DFT results

compound	space group	method	result
BaAuZnGe₂	I4̄m2	r2SCAN	absolute value of eQV_zz/h at the zinc nucleus 7.59 MHz; highest ν_NQR(Zn) 2.28 MHz; Vzz(Ge) 5.78 ×10²¹ V/m²; ηQ(Ge) 0.54; absolute value of eQV_zz/h at the germanium nucleus 27.4 MHz; highest ν_NQR(Ge) 4.45 MHz
LaVN2	C2	r2SCAN	volume per atom 15.1 Å³/atom
BaCa₂Au₃	Cmmm	r2SCAN	average Ba Bader charge 1.18 e; average Ca Bader charge 1.40 e; average Au Bader charge -1.33 e
Ti6RuAs2	P-62m	r2SCAN	interband contribution to ε2 at 0.5 eV 84; interband contribution to ε2 at 0.75 eV 52; interband contribution to ε2 at 1 eV 39; interband contribution to ε2 at 1.25 eV 37; interband contribution to ε2 at 1.5 eV 32; interband contribution to ε2 at 2 eV 23